{"compound": "Rb3AcF7", "space_group": "Cm", "method": "HSE06", "computed electronic band gap [eV]": 0.20}
{"compound": "Nd2NCl3", "space_group": "Pbcn, No. 60", "method": "r2SCAN", "remark": "4f levels left out", "∂Eg/∂p [meV/GPa]": 9.9, "computed hydrostatic deformation potential of the gap (dE_g/dlnV) [eV]": -0.54, "computed volume deformation potential of the minimum direct band gap [eV]": -0.51, "bulk modulus B [GPa]": 54.8}
{"compound": "Zr3Rh2PdZn3", "space_group": "P-62m, No. 189", "method": "r2SCAN", "L*": 78, "CIE 1976 a* coordinate": -3, "colour coordinate b*": 1, "C*ab": 4}
{"compound": "Fr2Na3H5", "space_group": "C2/m, No. 12", "method": "r2SCAN shifted to the HSE06 gap", "n(589 nm) at 14° from c": 1.76, "index of refraction for b-polarized light (589 nm)": 1.77, "refractive index for 589 nm light polarised at an angle of 13° to the a-axis": 1.79}
{"compound": "Sr2InGaS5", "space_group": "Cmc2_1, No. 36", "method": "r2SCAN", "number of 3p electrons per sulfur atom in filled states": 5.0, "S 3p-band center vs. VBM (occupied states) [eV]": -1.64}
{"compound": "SrCu3Cr4O12", "space_group": "Im-3, No. 204", "method": "r2SCAN+U", "E_f [eV atom⁻¹]": -1.86}
{"compound": "Tl2SnTeSe", "space_group": "P2_1/m, No. 11", "method": "r2SCAN+rVV10", "computed electronic band gap [eV]": 0.00}
{"compound": "La2ZnIn3", "space_group": "Pmm2", "method": "r2SCAN", "bandwidth of hyperbolic dispersion [eV]": 0.00, "average imaginary part of the interband relative permittivity (800–2500 nm)": 26}
{"compound": "Dy5Ho3N8", "space_group": "R-3m", "method": "r2SCAN", "E_f [eV atom⁻¹]": -2.01}
{"compound": "Ca2LaAlO", "space_group": "P4/mmm, No. 123", "method": "r2SCAN", "number of 5d electrons per lanthanum atom in filled states": 2.2, "lanthanum 5d band centre (filled states only, Fermi level at zero) [eV]": -2.10, "number of 4f electrons per lanthanum atom in filled states": 0.1, "lanthanum 4f band centre (filled states only, Fermi level at zero) [eV]": -2.72, "number of 3p electrons per aluminum atom in filled states": 3.0, "aluminum 3p band centre (filled states only, Fermi level at zero) [eV]": -1.23}
{"compound": "Ho5Tl3", "space_group": "P6_3/mcm, No. 193", "method": "r2SCAN", "main component Vzz of the EFG tensor at Tl [×10²¹ V/m²]": 39.8, "Tl-site field-gradient asymmetry parameter": 0.11}
{"compound": "LaNbNi2Sn2", "space_group": "Pmn2_1, No. 31", "method": "r2SCAN", "valence-band separation Ev1 − Ev2 [eV]": 0.06}
{"compound": "Ca4RuGa", "space_group": "C2/c, No. 15", "method": "r2SCAN", "reflectivity for light of wavelength 450 nm [%]": 51, "reflectivity for light of wavelength 550 nm [%]": 53, "reflectivity for light of wavelength 633 nm [%]": 54, "reflectivity for light of wavelength 650 nm [%]": 55}
{"compound": "NiMn2O6", "space_group": "P-31m, No. 162", "method": "r2SCAN+U", "plasma frequency [eV]": 1.35, "r.m.s. Fermi speed [×10⁵ m/s]": 1.61, "bulk resistivity × electron mean free path [×10⁻¹⁶ Ω m²]": 44.8, "ħω_p,min [eV]": 1.21, "highest plasma frequency ωp in any direction [eV]": 1.60, "resistivity–mean free path product along the best axis [×10⁻¹⁶ Ω m²]": 31.9}
{"compound": "Sr2AgAl4Si3", "space_group": "P-4m2, No. 115", "method": "r2SCAN", "L*": 79, "CIE 1976 a* coordinate": 0.00, "colour coordinate b*": -2, "C*ab": 2}
{"compound": "Ta4NbW4", "space_group": "I4/mmm", "method": "r2SCAN", "volume [Å^3/atom]": 16.9}